First-principles data

B2GP-PLYP-D3(BJ)//ωB97X-D3(BJ) run on gaseous PtO(OH), name: hydroxooxoplatinum (remark: not checked against measurements) finished: vertical detachment energy (VDE) of the anion = 3.43 eV
r²SCAN run on a random hcp Ru0.917Ta0.083 alloy finished: unit-cell edge length a = 2.725 Å, lattice constant c = 4.307 Å, average Ru-Ru bond length = 2.691 Å, ⟨r_Ru-Ta⟩, mean bond length = 2.719 Å, average Ta-Ta bond length = 2.856 Å
BEEF-vdW on rev-vdW-DF2 geometries run on clean anatase TiO2(101) surface, ordered monolayer of the amine C6H7N (R-NH2 → RNH2*, R = phenyl), packing density 2.58 molecules/nm², 1 per supercell (remark: not checked against measurements) finished: energy of reaction per attached molecule starting from the unfunctionalised substrate and the gas (negative if downhill) = -1.07 eV
r²SCAN+rVV10 run on HexSH adsorbed on bare Ru(0001), molecularly adsorbed at 0.99 per nm² (remark: this method missed its lab check; at best metastable, as a reacted form is lower in r2SCAN+rVV10) finished: energy of adsorption, negative when adsorption is favorable = -2.32 eV
r²SCAN run on Mg at the Σ3 symmetric tilt boundary with (112) boundary plane and [1-10] tilt axis in fcc Cu, substitutional at a Cu site 2.5 Å from the GB plane, one solute per 0.63 nm² (remark: this method missed its lab check) finished: E_seg vs. substitutional solute in bulk Cu (E_seg < 0: segregation favored) = -0.07 eV
CCSD(T)//ωB97X-D3(BJ) run on reaction BCl2(AsH3)(g) + e⁻ → BCl(AsH3)⁻(g, rearranged) + Cl(g) (remark: not checked against measurements) finished: reaction threshold energy from thermochemistry at 0 K = 0.64 eV
a collision-limit estimate on CCSD(T)//PBE0-D3(BJ) with Lindemann falloff run on the gas-phase reaction CHCNH2 → CHCNH + H (remark: not checked against measurements) finished: decadic logarithm of the maximum rate coefficient in s⁻¹ at 300 °C in 100 Pa of N2 = -17.6
r²SCAN run on Ti (P63/mmc), C migration by the interstitial mechanism, at the highest saddle for diffusion within the (001) plane, C next to 6 Ti (remark: rough, from a coarse k-mesh) finished: V_rel = 7.9 Å³
HSE run on wurtzite ZnO, As-for-O substitution (As_{O}), charge 0, spin 1/2, about Cs symmetry, nucleus: O with 4 Zn at 1.97 to 1.99 Å, 3.33 Å from the atom with the most spin, mean of 2 alike finished: ¹⁷O HFC principal value A_ii (lowest in magnitude) = -8.77 MHz, ¹⁷O A-tensor eigenvalue of intermediate magnitude = -8.95 MHz, ¹⁷O principal hyperfine coupling constant (largest in magnitude) = -24.9 MHz, core spin-polarisation contribution to A_iso(¹⁷O) = 4.35 MHz
r²SCAN+rVV10 run on amorphous WO3 with 4.1 OH per nm² (a model of tungsten's native oxide), carrying the product of O-H* + MoO2Cl2 → O-MoO2Cl* + HCl, reaction MoO2Cl* + H2 → MoHO2* + HCl, cell footprint 1.46 nm² (remark: not checked against measurements; a lower path may exist; one patch of a glass that a learned potential made; the precursor's own reaction is doubtful) finished: activation barrier from the adsorbed state = 1.36 eV, transition-state energy relative to the separated reactants = 1.33 eV
CCSD(T)//ωB97X-D3(BJ) run on gas-phase DI channel e⁻ + SiHFClI → 2e⁻ + SiFClI⁺ + H (remark: not checked against measurements) finished: reaction threshold energy from thermochemistry at 0 K = 11.67 eV
ωB97M-V//ωB97X-D3(BJ) run on gas-phase formation of a rearranged OAc⁺ ion via e⁻ + TiCl3(OAc) → TiCl3 + OAc⁺ + 2e⁻ (remark: not checked against measurements) finished: reaction threshold energy from thermochemistry at 0 K = 11.51 eV
B3LYP-D4/C-PCM run on intermediate in the aqueous cleavage of the Si-H bond of Si(GeH3)2(SiH3)-H (a cluster model of SiGe) by F⁻, 3 further explicit waters, etchant at 1 mol/L, associative path; at this point: adduct finished: d(Si–H) for the bond to the leaving group = 1.488 Å, Si–F bond distance (new bond) = 1.918 Å, ∠(new bond, bond to LG) = 86 °
r²SCAN run on Si (P63/mmc, No. 194), cubic stacking inclusion, four layers thick, on (0001), for the pair of bounding faces finished: normal displacement across the fault (positive for expansion) = -0.096 Å
PBEsol at r²SCAN's lattice run on α-quartz SiO2 (P3221), C on O's site next to C on Si's site, charge +2, C1 symmetry, local vibrational mode: the 2nd highest of 4, mainly a stretch of O-C (remark: its lab check passed, but had no case like this) finished: ω_harm = 1536 cm^-1
rev-vdW-DF2 run on elementary step SiCl3I* → SiCl2I* + Cl* on the Si-terminated (011) surface of PtSi (axes b < a < c) (remark: further bonds break past the saddle) finished: stretched Si-Cl bond length in the TS geometry (bond breaking) = 2.26 Å, absolute value of the transition-state imaginary frequency, frozen slab = 76 cm^-1, q_ads(TS), net Bader charge = -0.31 e, zero-point vibrational energy correction to the forward reaction barrier = -0.04 eV
r²SCAN run on surface V_Al on NiAl(111) (CsCl prototype, Al termination), unreconstructed, termination with the lowest surface energy (remark: this method missed its lab check on pure metals' adatoms; this ideal face wouldn't be stable in equilibrium) finished: hopping barrier = 1.20 eV, activation energy for diffusion (formation + migration), stoichiometric crystal at 300 °C = 1.69 eV
HSE run on LaRuSi2 (P21/m, No. 11), relaxed using the r2SCAN functional, b the shortest axis and c the longest finished: resistivity times electron mean free path (same λ for all states, from the directional mean of the conductivity) = 20.7 ×10⁻¹⁶ Ω m²
B2GP-PLYP-D3(BJ)//ωB97X-D3(BJ) run on gas-phase dissociative electron attachment e⁻ + RuCpMe(CO) → RuCpMe⁻ + CO (remark: not checked against measurements; a ground state's spin is unsure; spin-contaminated) finished: reaction threshold energy from thermochemistry at 0 K = 1.81 eV
binary-encounter-Bethe (BEB) theory on Hartree-Fock orbitals with an ωB97M-V threshold run on gaseous SiCl3(OiPr), name: trichloro(isopropoxy)silane (remark: not checked against measurements) finished: peak electron-impact total ionization cross section (TICS) = 20.2 Å², position of the maximum in the electron ionisation cross-section = 76 eV
r²SCAN on HSE06 geometries run on tetragonal SrTiO3 (I4/mcm, No. 140), Al-for-Ti substitution (Al_{Ti}), charge 0, spin 1/2, about C1 symmetry, nucleus: O with 1 Al at 1.91 Å, 1 Ti at 1.91 Å and 3 Sr at 2.74 to 2.78 Å, 2.62 Å from the atom with the most spin (remark: this charge is never the stable one; some of the distortion may be the host's own) finished: N↑ − N↓ in the atom's Voronoi cell = 0.082 electrons
CCSD(T)//ωB97X-D3(BJ) run on the gas-phase dissociative ionization e⁻ + Ge(OH)2 → Ge(OH) + OH⁺ + 2 e⁻ (remark: not checked against measurements) finished: reaction threshold energy from thermochemistry at 0 K = 17.50 eV
HSE06 ΔSCF on r²SCAN+rVV10 geometries run on clean α-Al2O3(0001) surface, Hf atom (bonded to 4 Cl, and to 3 O of the surface) of intact adsorbed HfCl4, at a coverage of 0.73/nm² (remark: not checked against measurements; at best metastable, as a reacted form is lower; less sure for a transition metal in a compound) finished: ΔE_B(Hf 4f7/2) relative to Hf bound to 4 Cl in HfCl4(g) = -1.42 eV
r²SCAN+rVV10 run on free-standing (100) slab of tetragonal (P42/nmc) ZrO2 with 3 cation layers, indices defined for lattice constants 3.6, 3.6, 5.2 Å, nothing adsorbed (remark: not checked against measurements; the film left that phase as it relaxed, and what it became depends on the search) finished: half the slab's total excess 2D stress along the 5.20 Å lattice vector (tensile positive) = 0.30 N/m, excess in-plane normal force per unit width per face perpendicular to the 5.20 Å cell edge (positive in tension) = 3.51 N/m, magnitude of the excess shear stress per face along the 5.20 Å cell edge = 0.12 N/m